Calculated properties

r2SCAN+rVV10 gives the 119Sn Mössbauer spectrum of Cs3Sn2I4Cl3 (Imm2) a tin isomer shift referenced to SnO₂ or CaSnO₃ of 4.03 mm/s, a quadrupole splitting (QS) at the Sn site of 0.38 mm/s, a principal component of the electric field gradient at the tin site of -4.14 ×10²¹ V/m² and a η of the EFG at Sn of 0.87.
r2SCAN predicts that the 119Sn Mössbauer spectrum of SnRu₄Sc₃ (R3̄m, no. 166) has a tin isomer shift referenced to SnO₂ or CaSnO₃ of 1.31 mm/s, a quadrupole splitting (QS) at the Sn site of 0.17 mm/s, a principal component of the electric field gradient at the tin site of -2.01 ×10²¹ V/m² and a η of the EFG at Sn of 0.00.